DFT results

CaGaTeO₅ (space group C2/c, No. 15)
functional: DFT (r2SCAN)
average QTAIM atomic volume of Ca: 12.7 Å^3
average QTAIM atomic volume of Ga: 9.1 Å^3
average QTAIM atomic volume of Te: 10.9 Å^3
average QTAIM atomic volume of O: 14.9 Å^3